Computed values

Al on Zr's site next to Sc on Zr's site in monoclinic ZrO2 in P21/c (charge -1, spin 1/2, about C1 symmetry, nucleus: Sc with 7 O at 2.06 to 2.37 Å, part of the defect, 2.37 Å from the atom with the most spin) was studied in PBEsol on HSE06 geometries (remark: not checked against measurements; this charge is never the stable one), where its quadrupole coupling eQVzz/h of ⁴⁵Sc equals -15.1 MHz.

Within PBEsol on HSE06 geometries, v_C-Sc_Si in 4H-SiC (4H polytype, charge 0, spin 1/2, on the hexagonal site of C and the quasi-cubic site of Si, about Cs symmetry, nucleus: Sc with 4 C at 2.13 to 2.91 Å, part of the defect, 2.84 Å from the atom with the most spin) (remark: not checked against measurements) is found to have a quadrupole coupling eQVzz/h of ⁴⁵Sc of -6.14 MHz.